amorphous Al47Ca40Si13 oxide / r2SCAN meta-GGA (remark: a learned potential made the glass) / ε(0): 9.94